DFT results

We ran HSE06-D3(BJ)//r²SCAN+rVV10 with a ωB97M-V cluster correction on the etch step (*Ge)(*GeH)2Ge• + CH2F2(g) → (*Ge)(*GeH)2GeF + CH2F(g) (the dangling bond taking F from CH2F2) on slab of Ge(110) whose top-layer atoms are each capped with one H (1.36 nm² cell) (remark: r2SCAN+rVV10 missed its lab check on barriers; semilocal DFT tends to lower or remove radicals' barriers) and found that its activation energy Ea with respect to the adsorbed reactant state is 1.59 eV, its TS energy relative to isolated reactants is 1.44 eV, its activation energy of the reverse reaction starting from the adsorbed products is 1.18 eV and its overall Ea (max. rise from any state to a later one, incl. desorption) is 1.59 eV.
When the etch step (*O)SiF3 + F(g) → *O• + SiF4(g) (F• breaking the last Si-O back bond, from the Si side; once the site has reacted with 1 HF) on am-SiO2 with 4.1 F per nm² of surface (at a site where one Si atom starts bonded to F at 1.56, F at 1.56, F at 1.57, O at 1.60 Å, 1.45 nm² cell) is calculated with rev-vdW-DF2//r²SCAN+rVV10 (remark: r2SCAN+rVV10 missed its lab check on barriers; one patch of a glass that a learned potential made; one site of one small amorphous model; semilocal DFT tends to lower or remove radicals' barriers; the surface is metastable, as it has a lower form), the energy barrier from the adsorbed state is -0.02 eV, the transition state energy with respect to the separated reactants is -0.48 eV, the activation energy of the reverse reaction, measured from the adsorbed products is 0.65 eV and the overall activation barrier including product desorption (maximum energy increase from any state to a subsequent one) is 0.15 eV.
We ran rev-vdW-DF2//r²SCAN+rVV10 on the etch step (*N)3Si(NH2) + HCl(g) → (*N)2SiCl(NH2) + *NH (HCl breaking the Si-N back bond) on amorphous Si3N4 with 4.3 NH2 and 4.3 NH per nm² (at a site where one Si atom starts bonded to N at 1.73, N at 1.73, N at 1.79, N at 1.79 Å, 1.16 nm² cell) (remark: r2SCAN+rVV10 missed its lab check on barriers; a higher saddle may lie on the way; its edge-sharing tetrahedra may be unusually reactive; one patch of a glass that a learned potential made; one site of one small amorphous model; the saddle covers only a later part of the step; the surface is metastable, as it has a lower form) and found that its energy barrier from the adsorbed state is 1.60 eV and its transition state energy with respect to the separated reactants is 0.34 eV.
We ran HSE06-D3(BJ)//r²SCAN+rVV10 on the etch step CHF3(g) → CHF2 (on 1 Ge) + F (on 1 Si) (CHF3 breaking its C-F bond) on bare Si0.5Ge0.5(100), with buckled dimers (p(2×2)) (1.22 nm² cell) (remark: not checked against measurements; one random arrangement of the alloy) and found that its activation energy Ea with respect to the adsorbed reactant state is 0.80 eV, its TS energy relative to isolated reactants is 0.58 eV, its reverse barrier is 2.60 eV and its largest energy rise from any state to a later one on the reaction profile (overall barrier) is 0.80 eV.